Formula; Case; Functional; Remark; Nb-H bond length in the transition state (breaking bond) [Å]; ν‡ (magnitude of the imaginary frequency, fixed slab) [cm-1]; net Bader charge of the adsorbate at the transition state [e]; E_ZPE(TS) − E_ZPE(IS) [eV]
reaction NbH3Cp2* → NbH2Cp2* + H* on Si-terminated NbSi2(10-12) precovered with 4.9 I per nm²; supercell area of 2.05 nm²; rev-vdW-DF2; "the barrier may be far too high, as the path may not begin at the reactant's lowest pose; the layer rearranges into a higher form than its reference, and a lower one may exist"; 2.60; 456; -1.59; -0.12